Si–O scission in SiO2 by NH2OH(aq) (attacking atom: O, cluster model: SiF3-OSiH3), 3 additional explicit water molecules, 1 M etchant, associative mechanism | LC-ωPBE-D3(BJ)/SMD//B3LYP-D4 (remark: this method missed its lab check) | free energy of the pre-reaction complex with respect to the isolated reactants at 25 °C: 28.6 kJ/mol | free energy of the Si–O bond-forming transition state TS1 relative to the isolated reactants at 25 °C: 29.2 kJ/mol | Gibbs free energy at 25 °C of adduct intermediate Int1 referenced to the infinitely separated reactants: 18.9 kJ/mol | Gibbs free energy of the second transition state (H transfer) relative to the separated reactants at 25 °C: 23.2 kJ/mol | ΔG(IM2) relative to isolated reactants (adduct, T = 25 °C): -21.6 kJ/mol | relative Gibbs energy of the third transition state (Si-O bond formation, 25 °C, separated reactants = 0): -1.5 kJ/mol
SiO2/4H-SiC structure with polar interfaces, C atom (bonded to 4 Si at 1.87 to 2.01 Å; 2.9 Å from the defect's centre; 1.5 Å into the 4H-SiC from the interface at the Si face (0001) of 4H-SiC) at a C vacancy (charge 0; 3.8 Å into the 4H-SiC from the interface at the Si face (0001) of 4H-SiC) in a stack | r2SCAN ΔSCF on HSE06 geometries (remark: atoms' shifts narrowly missed their lab check; one small model of the interface) | C 1s binding energy shift with respect to the average in the interior of defect-free 4H-SiC: 0.33 eV
amorphous In-Ga-Zn oxide (In:Ga:Zn = 2:1:3), O atom (bonded to 1 In and 3 Zn; 3.33 Å from the defect) at an O vacancy (charge 0; the missing O was bonded to 1 In, 1 Ga and 2 Zn; nearest metals Zn at 1.6 Å, Zn at 1.6 Å, In at 2.0 Å, Ga at 2.3 Å and Zn at 3.3 Å) | r2SCAN (remark: not checked against measurements; a learned potential made the glass; with the core hole its sign may differ) | initial-state contribution to the O 1s binding energy shift from the average over O atoms in the defect-free film: -0.10 eV | initial-state contribution to the O 1s binding energy shift, referenced to the same atom with no defect present: 0.35 eV
Si–Si bond scission by OH⁻ in water for the silicon model cluster Si(SiH3)(OH)2–SiH3, with 1 more explicit water and 1 M etchant, adduct-forming associative path | ωB97M-V/SMD//B3LYP-D4 (remark: this method missed its lab check; with so few waters the separated reactants lie too high, so the etchant seems too reactive) | ΔEel(separated reactants → product complex): -186.4 kJ/mol
the second intermediate in the aqueous cleavage of the Si-Si bond of SiF3-SiH2SiH3 (a cluster model of silicon) by OH⁻, 3 further explicit waters, etchant at 1 mol/L, associative path; at this point: adduct | B3LYP-D4/C-PCM | internuclear distance of the scissile Si–Si bond to the leaving group: 2.348 Å | silicon–oxygen distance in the new bond: 1.673 Å | angle between the newly bound group and the leaving group at the reaction center: 121 deg
α-quartz SiO2 in P3221, Mg on Si's site next to Sn on Si's site, in its lowest form at each charge | r2SCAN (remark: the supercell may bias an open shell's anisotropy; not checked against measurements) | gradient of formation energy against tensile biaxial strain, (001) plane, charge -1, p-type limit (EF at VBM): -129 meV/% | minimum ∂E_form/∂ε over orientations, uniaxial tension along [100] with lateral relaxation, charge state -1, Fermi level at Ev: -84 meV/% | maximum strain derivative of the defect formation energy over orientations, uniaxial tension along [100], charge state -1, Fermi level at the VBM: -30 meV/%
Si(100)-p(2×2) (clean, buckled dimers), band of the Hf-N stretch of N bonded to two C and Hf (mixed with the rock of CH3 bonded to N; symmetric N-C stretch of CH3 bonded to N; the higher in wavenumber of 2 such; one mode per cell) at the reacting site after the step HfCp(NMe2)3 → Hf(C5H5)(NMe2)2* + NMe2*, supercell cross-section 1.2 nm² | PBEsol (remark: not checked against measurements; the product may have lower forms) | infrared band strength per cell for out-of-plane polarisation: 2.4 km/mol
Ga(C2H5)3 + Ga(CH3)3 → Ga(C2H5)2(CH3) + Ga(C2H5)(CH3)2 (gas-phase ligand exchange) | PW6B95-D3(BJ)//ωB97X-D3(BJ) (remark: not checked against measurements) | ΔH of reaction at 298 K: -0.5 kJ/mol